Task: estimate the HSE12 result for a (0 0 1) slab of Pb$_{5}$S$_{4}$Se in I4/m (11.9 Å thick layer).
Answer: calculated direct gap E$_{g}$,dir 2.429 eV

Task: estimate the HSE06 result for a (1 1 0) slab of Ag$_{2}$In$_{2}$GeO$_{6}$ in C2/m (9.4 Å thick layer).
Answer: calculated direct gap E$_{g}$,dir 2.140 eV